Simulation summary

BN [F-43m], interstitial H, charge +1 by DFT-PBEsol (remark: from a small supercell, whose images affect the defect strongly) -> minimum hydrogen–nitrogen separation r_min 1.04 angstrom, minimum hydrogen–boron separation r_min 1.40 angstrom, H–N distance to the 2nd nearest N atom 1.65 angstrom, distance from H to each of its 2nd to 3rd closest B neighbors 1.84 angstrom